First-principles data

HfTiSe2Te2 (Pm), Cl_{Te} (next to 1 Hf and 2 Ti), sublattice concentration 1/8
functional: r²SCAN+D3(BJ)
electronic DOS in a window of about ±0.4 eV centered on the Fermi energy: 0.411 states/eV per atom

TaSTe (I-4m2), neutral Ta_{i}, 24-atom simulation cell
functional: RPBE
electronic DOS in a window of about ±0.4 eV centered on the Fermi energy: 0.439 states/eV per atom